DFT results

| Compound | Symmetry | Case | Method | Remark | Interstitial C–vacancy binding energy without zero-point correction (positive = attractive) [eV] | C–vacancy binding energy (relative to interstitial C, positive for attraction, with r2SCAN ZPE correction) [eV] |
|---|---|---|---|---|---|---|
| Ni2Al3 | P-3m1 | C trapped at a vacancy of Ni, C next to 4 Al | PBEsol on rescaled r²SCAN geometries | not checked against measurements | 1.04 | 1.07 |